First-principles data

the product complex of the gas-phase ligand exchange Ir(CH2CHCH2)(CO)3 + SiH3N(CH3)2 → Ir(N(CH3)2)(CO)3 + SiH3CH2CHCH2 (singlet state) was studied in ωB97X-D3(BJ), where its r(Ir–C) of the scissile bond equals 2.16 Å, its Ir–C Mayer BO (bond cleaved in the reaction) equals 1.25, its r(Si–N) of the scissile bond equals 2.62 Å, its Si–N Mayer BO (bond cleaved in the reaction) equals 0.12, its Ir-N bond distance (bond that forms during the reaction) equals 2.09 Å and its Mayer bond order of the Ir–N bond formed in the reaction equals 0.55.